Calculated properties

r²SCAN run on N_O with added H near the a-HfO2/a-In3GaZn2O8 interface, 2.6 Å into the amorphous In3GaZn2O8 from interface 1 (remark: one site in one model; the glass itself may hold the carrier; the passivant doesn't stay bonded at the defect; a nearby site is lower; a lower state of another sort isn't counted; includes a wider rearrangement of the stack; the same calculation in HSE06 missed its lab check) finished: transition level above valence band of amorphous In3GaZn2O8 (+6/+5) = 0.18 eV, transition level above valence band of amorphous In3GaZn2O8 (+5/0) = 0.63 eV
HISS run on N_O with added H near the a-Al2O3/a-In3GaZn2O8 interface, 2.4 Å into the amorphous In3GaZn2O8 from interface 1 (remark: one site in one model; a metastable level in HSE06; the glass itself may hold the carrier; the passivant doesn't stay bonded at the defect; includes a wider rearrangement of the stack; the same calculation in HSE06 missed its lab check) finished: transition level above valence band of amorphous In3GaZn2O8 (+2/+1) = 2.55 eV